First-principles data

| Crystal | Symmetry | Method | Remark | Result |
|---|---|---|---|---|
| BaNiIn | P-6m2, hexagonal | GGA-PBEsol | without LO-TO splitting | highest phonon wavenumber at q = 0 (without LO–TO splitting) 182 cm-1 |
| ordered AlP0.8Sb0.2 | R3m, rhombohedral | mBEEF | - | calculated bandgap energy 0.51 eV |
| Ge4P5N3 | R3, rhombohedral | optB88-vdW | doubtful: the cell and its end members may not have kept one structure | mixing enthalpy with respect to Pa-3 GeN2 and Pa-3 GeP2 130.8 meV/atom |
| Li2AuH5 | I4mm, tetragonal | PET-OMat-S (machine-learned potential) | without LO-TO splitting | highest phonon wavenumber at q = 0 (without LO–TO splitting) 2018 cm-1 |